First-principles data

HSE06+D3(BJ)//r²SCAN+rVV10 predicts that a 6-atom Rh cluster on monolayer WS2 (unreacted with the surface) (remark: the same calculation in r2SCAN+rVV10 missed its lab check; the flat form isn't level) has an energy of the heaped or upright form less the flat-lying form of -0.50 eV.
ωB97M-V/C-PCM//B3LYP-D4 with no outer waters and a literature proton hydration energy predicts that the aqueous half-reaction [Cu(C4H4O6)(H2O)3] + e⁻ ⇌ [Cu(C4H4O6)(H2O)2]⁻ + H2O (ligand, in any protonation state: L-tartrate) (remark: the same calculation in ωB97M-V/SMD missed its lab check) has a standard reduction potential vs SHE of 0.19 V.